formula	symmetry	case	method	mean nearest-neighbour (NN) separation for tellurium [Å]
orthorhombic La$_{2}$TeSO$_{2}$	Aem2	2/2 SL	r2SCAN	2.438